In2ScAlN4 [Pm] / DFT (PBEsol) (remark: doubtful) / total (electronic + ionic) dielectric constant 12.1
AlBN2 [R3m], uniaxially strained by +1% along [0001] / DFT (PBEsol) / total (electronic + ionic) dielectric constant 10.1
Mg2ZnO3 [I4/mmm], +1.6% isotropic strain within the (001) plane / DFT (PBEsol) / total (electronic + ionic) dielectric constant 15.8
Al3P2As [P3m1], -1.6% isotropic strain within the (0001) plane / DFT (PBEsol) / total (electronic + ionic) dielectric constant 10.7
ordered In0.4Al0.6P [Imm2], -1% isotropic strain within the (100) plane / DFT (PBEsol) (remark: doubtful) / total (electronic + ionic) dielectric constant 11.6
lithium metaborate [P21/c], uniaxially strained by -0.75% along [001] / DFT (PBEsol) / total (electronic + ionic) dielectric constant 5.4
Mg2SnSiO6 [R3], +3.6% uniaxial strain along [0001], other dimensions held / DFT (PBE) / total (electronic + ionic) dielectric constant 12.2
Ba2F2ClI [P4mm], uniaxially strained by +0.5% along [110] / DFT (PBEsol) / total (electronic + ionic) dielectric constant 9.2